First-principles data

ilmenite CdSnO3 (R-3) by r2SCAN -> volume per atom 13.0 Å^3/atom
tetragonal Ba1 Bi1 F1 Se2 (P4/nmm), +0.5% uniaxial strain along [110] by evGW0@r2SCAN -> calculated band gap 0.76 eV